Simulation summary

Q: What does DD-RSH-CAM give for C in an interstitial position (C_i) in MgZn7Se8 [F-43m] (chemically ordered alloy)?
A: The distance from the C atom to its nearest neighbour, Se (charge +3) is 1.89 Å, the distance from the C atom to its nearest neighbour, Se (charge +2) is 1.85 Å, the distance from the C atom to its nearest neighbour, Se (charge +1) is 1.73 Å, the distance from the C atom to its nearest neighbour, Se (charge 0) is 1.80 Å, the distance from the C atom to its nearest neighbour, Se (charge -1) is 1.88 Å and the distance from the C atom to its nearest neighbour, Se (charge -2) is 1.94 Å.

Q: What does DD-RSH-CAM give for C incorporated on the Se sublattice (C_Se) in MgZn3Se4 [P-43m] (chemically ordered alloy)?
A: The distance from the C atom to its nearest neighbour, Se (charge +4) is 1.82 Å, the displacement of the C atom from the lattice site (charge +4) is 2.69 Å, the distance from the C atom to its nearest neighbour, Se (charge +3) is 1.93 Å, the displacement of the C atom from the lattice site (charge +3) is 2.56 Å, the distance from the C atom to its nearest neighbour, Se (charge +2) is 1.86 Å and the displacement of the C atom from the lattice site (charge +2) is 1.35 Å.